Computed values

A loss peak (mostly the O-H stretch of weakly hydrogen-bonded OH bonded to Si) in the infrared difference spectrum (after less before, reacting groups only, field normal to the surface, 20 cm-1 line width) of the step O-H* + SiH2I2 → O-SiH2I* + HI on SiO2(101) (α-cristobalite, 4.9 single silanols/nm²) (1.6 nm² surface cell) was studied in r²SCAN+rVV10 (remark: not checked against measurements; the product may have lower forms), where its per-cell reduction in infrared intensity IIR, from peak height as a single-line equivalent equals 8.9 km/mol.